Computed values

Crystal  Symmetry  System  Theory  Result  experimental value
CaGa2Sb2O7  R32  -  TASK  calculated E_gap 4.39 eV  -
Ta2Cr2C3  C2/m  wavelength: 633, thickness: 10  DFT-PBEsol  spectrally averaged (400–700 nm) volume-normalised absorption of a small nanosphere in water 13.0 μm² per μm³; spectrally averaged (700–1350 nm) volume-normalised absorption of a small nanosphere in water 3.9 μm² per μm³; imaginary part of the interband dielectric function averaged over 800–2500 nm 48.2  -
YPt2In  P6_3/mmc  -  DFT-r2SCAN  volumetric mass density 12.21 g/cm³; energy above the convex hull of competing phases -26 meV atom⁻¹; cohesive energy per atom 5.54 eV per atom; DOS(E_F) 0.56 per eV per atom  -
BeHgSn2As4  I-42m  (105) surface  r2SCAN+rVV10  surface energy γ 0.80 J/m2  -
TaTe3  Cmcm  -  optB86b-vdW  formation enthalpy -0.29 eV per atom  -
Y3AlSe6  Cmc2_1  (021) facet  r2SCAN+rVV10  surface energy γ 0.67 J/m2  -
β-potassium silyl  -  -  DFT-HSE06  net magnetization 0.00 μB per atom  -
Y3Se2S2  C2/m  -  phonons alone in PBEsol, at 300 K  300 K mean free path of conduction electrons 7.3 nm  -
FeSi-type ruthenium monosilicide  P2_13  -  DFT-HSE06  net magnetization 0.00 μB per atom  -
10H-zinc monosulfide  -  -  Boltzmann equation in r2SCAN  fractional contribution of intermode tunnelling to κ_ph at T = 300 K from the phonon Boltzmann equation in r2SCAN 1.59 %; lattice thermal conductivity anisotropy ratio κ_max/κ_min at 300 K (BTE, r2SCAN) 1.32; lattice thermal conductivity along the least conductive direction at 300 K (BTE, r2SCAN) 22.91 W/(m·K); ⟨Γ/ω⟩ (phonon BTE, r2SCAN, 300 K) 1.79 %; orientation-averaged phonon thermal conductivity at 300 K from r²SCAN Boltzmann transport calculations 27.76 W/(m·K); r2SCAN orientationally averaged lattice thermal conductivity κ_lat for 20 nm grains at 300 K 3.88 W/(m·K)  ZnS (phase not stated): thermal conductivity = 27 W/(m K) (polycrystal, CVD, multispectral grade)
C3A  R-3m  -  r2SCAN+rVV10 with independent particles and HSE06's gap, at long wavelengths  long-wavelength birefringence in the independent-particle approximation 0.020; n(0) (IPA) 1.71  Ca3Al2O6 (cubic, Pa-3): refractive index = 1.71 (clinker mineral)
Nb8In  I4/mmm  -  DFT-r2SCAN  average volume per atom 18.5 A^3/atom  -